Simulation summary

crystal	system	theory	remark	result
wurtzite GaN doped with 33.3% Sc on the cation sites	(0001) thin film, +1% epitaxial strain, one Ga₃₂Sc₁₆N₄₈ SQS supercell, lowest unconstrained path found for ferroelectric switching of 48 f.u.	HSE06 on r2SCAN+rVV10 geometries	not checked against measurements	polarisation switching barrier 74.9 meV per formula unit
bare amorphous InGaZnO4	surface In atom (bonded to 4 O; 0.7 Å below the adsorbate-free surface's top heavy atom) beside reacted GaEt3 (split into C4H10Ga (on O) and C2H5 (on Ga)), coverage 0.86 per nm²	HSE06 ΔSCF on r2SCAN+rVV10 geometries	its lab check passed, but had no case like this; one small patch, and a learned potential made the glass; other products may be lower	In 3d5/2 core-level shift with respect to the substrate line 0.28 eV
surface dissociation step AlClI₃* + * → AlI₃* + Cl* on Al/Rh-terminated RhAl(110)	-	RPBE//rev-vdW-DF2	only an estimate, as no saddle converged; further bonds break past the saddle	barrier height from the adsorbed reactant to the transition state 0.94 eV
gas-phase dissociative electron attachment e⁻ + PMe2(NHMe) → PMe2⁻ + NHMe	-	ωB97M-V//ωB97X-D3(BJ)	not checked against measurements	thermochemical onset at 0 K 2.64 eV
baddeleyite (zirconium(IV) oxide)	nitrogen in an interstitial position, charge -1, on the O site with 3 Zr at 2.05 to 2.16 Å, atom: O with 1 N at 1.49 Å and 3 Zr at 2.21 to 2.28 Å, 1.5 Å from the defect	r²SCAN	-	ground-state Bader charge of O -0.91 e; defect-induced change in the Bader charge on oxygen 0.39 e
Cl substituting for Ru at the coincidence interface of RuAl(110) with Ti(0001)	one solute atom per 1.26 nm², matched at 10:18 surface cells, rotated by 5.3°, Ti strained by -2.2% and -4.2%	RPBE	the same calculation in r2SCAN missed its lab check; an idealized interface, with no sites tried inside the Ti; a lower structure may exist; a lower, rearranged form isn't counted; the conductor would break within itself first	effect of solute on work of separation, per solute atom, Rice-Wang (positive = cohesion-enhancing, negative = embrittling), RuAl-side fracture surface carrying the solute -3.31 eV
thiophene adsorbed on bare TiN(100)	coverage 0.86 per nm², intact	rev-vdW-DF2	-	shortest bond from adsorbate C to surface Ti 2.28 angstrom
the gas-phase reaction Al(CH3CH2CH2CH2)(CH3)2 → AlH(CH3)2 + CH3CH2CHCH2	-	PBE0-D3(BJ)	the same calculation in ωB97M-V missed its lab check	Δ_rH(298 K) 129.0 kJ mol⁻¹; reaction entropy change, ΔS_r, at 298 K and 1 bar 175 J/(mol K)